Computed values

orthorhombic Ge5Si [Imm2], ε = -3% along [100], all other strain components zero by PBEsol -> min. optical phonon freq. at Γ (imag. as negative) 71.95 1/cm
rhombohedral ordered In0.5Ga0.5Sb0.5As0.5 [R3m] by PBE -> min. optical phonon freq. at Γ (imag. as negative) 40.10 1/cm
tetragonal SmAuSi [P4/nmm] by MACE-MPA-0 (machine-learned potential) -> min. optical phonon freq. at Γ (imag. as negative) 60.35 1/cm
monoclinic ordered Sc0.75Al0.25N [C2/m], -2.4% biaxial (001) strain at constant perpendicular cell length by PET-OMat-S (machine-learned potential) -> min. optical phonon freq. at Γ (imag. as negative) 192.7 1/cm
rhombohedral VAl3O6 [R3] by PET-OMat-S+D3(BJ) (machine-learned potential) -> min. optical phonon freq. at Γ (imag. as negative) 261.5 1/cm
Sc2InAlO6 [R3], at 2 GPa by r²SCAN -> min. optical phonon freq. at Γ (imag. as negative) 173.9 1/cm, mean high-frequency relative permittivity 4.085, n_avg (long-wavelength limit, mean over directions) 2.021, ne − no -0.055
LaAg2 [P6/mmm], on the lattice of LaZn2 by LDA -> min. optical phonon freq. at Γ (imag. as negative) 69.99 1/cm
tausonite (SrTiO3) by PET-OMAD-S (machine-learned potential) -> min. optical phonon freq. at Γ (imag. as negative) -61.03 1/cm
Ga2BAs3 [Imm2], -3% biaxial strain in the (010) plane by MACE-MPA-0 (machine-learned potential) -> min. optical phonon freq. at Γ (imag. as negative) 77.99 1/cm
InAlPSb [Pmm2], +2.4% uniaxial strain along [001] by PBEsol -> min. optical phonon freq. at Γ (imag. as negative) 63.85 1/cm
B2 NiAl, biaxial ε∥ = -0.75%, (001) plane by PBEsol -> min. optical phonon freq. at Γ (imag. as negative) 304.4 1/cm
hexagonal LaYH6O6 [P-6] by MACE-MPA-0 (machine-learned potential) -> min. optical phonon freq. at Γ (imag. as negative) 101.0 1/cm